Computed values

Task: estimate the PET-MAD-S 1.6 (machine-learned potential) result for tungsten trisulfide (space group No. 127) (remark: doubtful: it includes the strain energy of another functional's geometry).
Answer: E_f -0.29 eV atom⁻¹

Task: estimate the AM05 result for LiCu7O4 (space group C2/m) (remark: doubtful: it includes the strain energy of another functional's geometry).
Answer: E_f -0.50 eV atom⁻¹